{"compound": "Hg4Zn2S3Te3", "space_group": "P3m1", "method": "SOGGA", "lowest optical-branch frequency at the BZ center (negative for an imaginary mode) [cm⁻¹]": 13.46}
{"compound": "NbRu2", "space_group": "P63/mmc", "method": "SevenNet-l3i5 (machine-learned potential)", "lowest optical-branch frequency at the BZ center (negative for an imaginary mode) [cm⁻¹]": -92.81}
{"compound": "TiV2HfN2", "space_group": "No. 6", "method": "SevenNet-l3i5 (machine-learned potential)", "remark": "doubtful: it relaxed to a cell whose proportions differ from the given one's by over 8%", "lowest optical-branch frequency at the BZ center (negative for an imaginary mode) [cm⁻¹]": 82.33}
{"compound": "CdAgCsS2", "space_group": "No. 119", "method": "BLYP", "lowest optical-branch frequency at the BZ center (negative for an imaginary mode) [cm⁻¹]": 37.24}
{"compound": "Al4SrBaO8", "space_group": "No. 162", "method": "rigid-ion Morse (force field)", "lowest optical-branch frequency at the BZ center (negative for an imaginary mode) [cm⁻¹]": 102.5}
{"compound": "Fe2Se3O12", "space_group": "P21/c", "method": "CHGNet 0.3.0 (machine-learned potential)", "remark": "not the ground state", "lowest optical-branch frequency at the BZ center (negative for an imaginary mode) [cm⁻¹]": 35.13}
{"compound": "PtCu6Rh", "space_group": "No. 187", "method": "PET-OMat-S (machine-learned potential)", "lowest optical-branch frequency at the BZ center (negative for an imaginary mode) [cm⁻¹]": 82.82}
{"compound": "CdAu6Sb", "space_group": "No. 25", "method": "DFT-PBEsol", "lowest optical-branch frequency at the BZ center (negative for an imaginary mode) [cm⁻¹]": 42.37}